Computed values

crystal, space group, case, method, result
intermetallic MoPt6Ni5, -, "(001) film, about 11 Å thick ({110} on the underlying tetragonal axes), with Co for the outermost Ni", PBEsol, density of states N(E) averaged over approximately E_F ± 0.2 eV 1.222 states/eV per atom; spin polarization around the Fermi energy -47.73 %; largest local spin magnetic moment μ_spin 1.901 μB
manganese tantalum sulfide (MnTa2S6), C2/m, "sheet, 2 layers", HSE06+D3(BJ), density of states N(E) averaged over approximately E_F ± 0.2 eV 0.125 states/eV per atom; spin polarization around the Fermi energy -81.41 %; largest local spin magnetic moment μ_spin 2.114 μB
chromium tin sulfide (Cr4SnS8), F-43m, "(001) facet, 10.0 Å film", PBEsol, density of states N(E) averaged over approximately E_F ± 0.2 eV 0.307 states/eV per atom; spin polarization around the Fermi energy 63.66 %; largest local spin magnetic moment μ_spin 2.650 μB
Ti2CoIn, C2/m, -, PBEsol, density of states N(E) averaged over approximately E_F ± 0.2 eV 0.889 states/eV per atom
intermetallic Pt3AuZn4, P4/mmm, -, HISS, density of states N(E) averaged over approximately E_F ± 0.2 eV 0.188 states/eV per atom
intermetallic Ca2ScPd3, -, "(101) film, about 10 Å thick (on the ordered crystal's own axes)", r2SCAN, density of states N(E) averaged over approximately E_F ± 0.2 eV 0.548 states/eV per atom
intermetallic TiPd3, I4/mmm, -, r2SCAN, density of states N(E) averaged over approximately E_F ± 0.2 eV 0.463 states/eV per atom; avg. Fermi velocity v_F 3.884 10⁵ m/s
hafnium copper silicide (HfCuSi2), P4/nmm, "(100) facet, 9.1 Å film", r2SCAN+SOC, density of states N(E) averaged over approximately E_F ± 0.2 eV 0.457 states/eV per atom
V3Cr3Ge2, R32, "(10-10) surface, 3.8 Å film", r2SCAN, density of states N(E) averaged over approximately E_F ± 0.2 eV 0.974 states/eV per atom
(111)-oriented intermetallic ZrCd3 surface, Pm-3m, 12.5 Å film, HSE03, density of states N(E) averaged over approximately E_F ± 0.2 eV 0.700 states/eV per atom
TiSTe, P2/m, "sheet, 4 layers", HSE06+D3(BJ), density of states N(E) averaged over approximately E_F ± 0.2 eV 0.138 states/eV per atom
(10-10)-oriented intermetallic Sc3RhCu2 surface, P-3m1, 3.9 Å film, HSE06, density of states N(E) averaged over approximately E_F ± 0.2 eV 0.601 states/eV per atom
(110)-oriented intermetallic MnFe2CoNi2 surface, P4/mmm, 5.2 Å film, LDA, density of states N(E) averaged over approximately E_F ± 0.2 eV 1.163 states/eV per atom; spin polarization around the Fermi energy -34.97 %; largest local spin magnetic moment μ_spin 3.983 μB
intermetallic Rh5Al, Cmmm, -, PBEsol, density of states N(E) averaged over approximately E_F ± 0.2 eV 1.132 states/eV per atom
Ni5SnAs2, -, "(001) film, about 11 Å thick (on the ordered crystal's own axes), with Sb for the outermost As", PBEsol, density of states N(E) averaged over approximately E_F ± 0.2 eV 0.662 states/eV per atom
MgLa2Y, P4mm, "(110) surface, 7.8 Å film", HISS, density of states N(E) averaged over approximately E_F ± 0.2 eV 1.134 states/eV per atom